formula & space group & functional & mean distance from Se to its 3 nearest neighbours [Å] & mean distance from Te to its 3 nearest neighbours [Å] \\
\hline
Pt1 Se4 Ta2 Te2 & C2/m & r2SCAN+rVV10 & 2.610 & 2.751 \\